Computed values

α-cristobalite SiO2(101) with 4.9 NH2 per nm², etch step (*O)SiF3 + H2O(g) → *OH + SiF3(OH)(g) (H2O breaking the last Si-O back bond; once the site has reacted with 2 HF), 1.63 nm² cell | RPBE//r2SCAN+rVV10 (remark: not checked against measurements; the surface is metastable, as it has a lower form) | adsorption energy before reaction (negative if bound): 0.07 eV | reaction energy (from the separated reactants to the separated products): 0.10 eV | reaction energy (from the separated reactants to the separated products, at the best site found): -0.09 eV | reaction energy (from the separated reactants to the adsorbed products, before desorption): -0.19 eV